{"compound": "Sn-substituted perovskite BaTiO3 (1 Sn on Ti sites per 8 formula units)", "system": "stress σ = 0", "method": "LDA", "remark": "not checked against measurements", "E_form from 0.875 perovskite-type BaTiO3 and 0.125 perovskite-type BaSnO3 [meV per formula unit]": -5.7}